{"formula": "GaZr5", "sg": "No. 123", "xc": "HISS", "calculated band gap [eV]": 0.00}
{"formula": "Y2Ir6B", "sg": "Fm-3m", "xc": "DFT-HSE06", "calculated band gap [eV]": 0.00}